GFN1-xTB (tight binding) gives ScB₅P₆ (#38) (on the lattice of AlB5P6) (remark: doubtful: the gap is so narrow that the bands may be crossed or inverted) a computed smallest direct gap of 0.286 eV.